Crystal  Theory  Hf-Cl distance in the transition state (breaking bond) [Å]  Magnitude of the transition state's imaginary frequency (rigid slab) [cm-1]  Net Bader charge on the adsorbate in the transition state [e]  Zero-point correction to the forward barrier [eV]
the reaction HfCpCl* → Hf(Cp)* + Cl* on Hf/N-terminated HfN(100)  rev-vdW-DF2  3.49  73  -0.33  0.01